Computed values

## Mg2Sc2MnS6, (110) film, about 10 Å thick (on the ordered crystal's own axes), with Se for the outermost S
DFT-PBEsol results
EA: 4.3 eV

## In4P3As (P3m1), (11-20) surface, 10.5 Å film
HISS results
EA: 3.7 eV

## TiSnPtSe6 (P312), sheet, 1 layer
DFT (LDA) results
EA: 5.7 eV

## lithium arsenide (P6_3/mmc), (0001) face, 15.6 Å thin film
DFT-r2SCAN results
EA: 1.7 eV

## KCdSbCl6 (P312), (11-20) surface, 3.4 Å film
DFT-r2SCAN results
EA: 4.2 eV

## GeSi2O6 (C2/c), (010) face, 11.1 Å thin film
vdW-DF3-opt1 results
EA: 3.6 eV

## PtSnO4 (C2/m), isolated sheet, layer number N = 1
HSE06+D3 results
EA: 4.8 eV

## BPSe4 (I-4), (100) face, 11.2 Å thin film
WC results
EA: 3.9 eV

## magnesium sesquicarbide (Pnnm), (100) face, 10.5 Å thin film
DFT-HSE06 results
EA: 3.1 eV

## LaO2 (Amm2), (010) face, 3.7 Å thin film
DFT-PBEsol results
EA: 1.2 eV

## BiScSb2Se6 (Cm), isolated sheet, layer count 2
HISS results
remark: doubtful
EA: 4.4 eV

## ordered Cs0.4Li0.6I (C2/m), (010) face, 7.0 Å thin film
DFT (LDA) results
EA: 1.6 eV